Q: What does r2SCAN+U give for monoclinic BaCuAs2O7 in P2_1/c?
A: The net magnetic moment is 0.0 μB per atom.

Q: What does r2SCAN+rVV10 give for trigonal TmAgGeTe3 in P3m1 (remark: 4f moments left out)?
A: The net magnetic moment is 0.0 μB per atom.